| Formula | Functional | Remark | Result |
|---|---|---|---|
| one Au atom adsorbed on the Mo(110) slab with an applied equibiaxial tensile strain of 1.5% | transition-state theory on RPBE with r2SCAN+rVV10's prefactor | not checked against measurements; only a scale, as the barrier is under 3 kT | hop frequency per pathway in the easiest direction at 400 °C 4.5e+10 s⁻¹ |
| bismuth adatom on titanium (0001) | transition-state theory on RPBE with PBEsol's prefactor | the same calculation in r2SCAN+rVV10 missed its lab check on barriers; only a scale, as the barrier is under 3 kT | hop frequency per pathway in the easiest direction at 25 °C 1.6e+11 s⁻¹; hop frequency per pathway in the easiest direction at 100 °C 2.4e+11 s⁻¹; hop frequency per pathway in the easiest direction at 250 °C 3.7e+11 s⁻¹; hop frequency per pathway in the easiest direction at 400 °C 4.7e+11 s⁻¹ |
| adsorbed F monomer on ML 1T-PtSe₂ | transition-state theory on HSE06//r2SCAN+rVV10 with r2SCAN+rVV10's prefactor | the same calculation in r2SCAN+rVV10 missed its lab check on barriers; may depend on the cell and k-mesh | hop frequency per pathway in the easiest direction at 25 °C 320 s⁻¹; hop frequency per pathway in the easiest direction at 100 °C 37000 s⁻¹; hop frequency per pathway in the easiest direction at 250 °C 8.5e+06 s⁻¹; hop frequency per pathway in the easiest direction at 400 °C 1.7e+08 s⁻¹ |
| a single Ru adatom on two layers of pseudomorphic Rh on Cu(111) | transition-state theory on RPBE | not checked against measurements; the adatom is metastable, as it's lower once it enters or rearranges the surface; the adatom is partly embedded, or the surface buckles under it; probably depends on the cell's size; functionals disagree on its spin; the added element's arrangement is assumed; the prefactor is assumed, and may be tenfold off; only a scale, as the barrier is under 3 kT | hop frequency per pathway in the easiest direction at 250 °C 9.1e+11 s⁻¹; hop frequency per pathway in the easiest direction at 400 °C 2e+12 s⁻¹ |
| single In adatom on clean Si(100)-p(2×2) with buckled dimers | transition-state theory on r2SCAN+rVV10 | this method missed its lab check on barriers; may depend on the cell and k-mesh | hop frequency per pathway in the easiest direction at 25 °C 3.2e+07 s⁻¹; hop frequency per pathway in the easiest direction at 100 °C 3.3e+08 s⁻¹; hop frequency per pathway in the easiest direction at 250 °C 4.7e+09 s⁻¹; hop frequency per pathway in the easiest direction at 400 °C 2e+10 s⁻¹ |
| lone Pd adatom on bare wurtzite ZnO(10-10) | transition-state theory on HSE06//r2SCAN+rVV10 with r2SCAN+rVV10's prefactor | the same calculation in r2SCAN+rVV10 missed its lab check on barriers | hop frequency per pathway in the easiest direction at 25 °C 180000 s⁻¹; hop frequency per pathway in the easiest direction at 100 °C 4.5e+06 s⁻¹; hop frequency per pathway in the easiest direction at 250 °C 1.8e+08 s⁻¹; hop frequency per pathway in the easiest direction at 400 °C 1.4e+09 s⁻¹ |
| single Co adatom on Ru(0001) with Cu in a quarter of its top layer | transition-state theory on r2SCAN+rVV10 | not checked against measurements; the slab's magnetism may be an artefact; the added element's arrangement is assumed | hop frequency per pathway in the easiest direction at 25 °C 320000 s⁻¹; hop frequency per pathway in the easiest direction at 100 °C 8.1e+06 s⁻¹; hop frequency per pathway in the easiest direction at 250 °C 3.2e+08 s⁻¹; hop frequency per pathway in the easiest direction at 400 °C 2.4e+09 s⁻¹ |
| a single F adatom on Re(0001) | transition-state theory on PBEsol with r2SCAN+rVV10's prefactor | the same calculation in r2SCAN+rVV10 missed its lab check on barriers | hop frequency per pathway in the easiest direction at 25 °C 1.7e+09 s⁻¹; hop frequency per pathway in the easiest direction at 100 °C 9.8e+09 s⁻¹; hop frequency per pathway in the easiest direction at 250 °C 7.3e+10 s⁻¹; hop frequency per pathway in the easiest direction at 400 °C 2.3e+11 s⁻¹ |
| cobalt adatom on zinc (0001) | transition-state theory on RPBE with r2SCAN+rVV10's prefactor | the same calculation in r2SCAN+rVV10 missed its lab check on barriers; the adatom is metastable, as it's lower once it enters or rearranges the surface; functionals disagree on its spin | hop frequency per pathway in the easiest direction at 25 °C 8.8e+07 s⁻¹; hop frequency per pathway in the easiest direction at 100 °C 7.3e+08 s⁻¹; hop frequency per pathway in the easiest direction at 250 °C 8.1e+09 s⁻¹; hop frequency per pathway in the easiest direction at 400 °C 3.1e+10 s⁻¹ |
| chlorine adatom on gold (100) | transition-state theory on r2SCAN+rVV10 | this method missed its lab check on barriers | hop frequency per pathway in the easiest direction at 25 °C 1.7e+10 s⁻¹; hop frequency per pathway in the easiest direction at 100 °C 4.8e+10 s⁻¹ |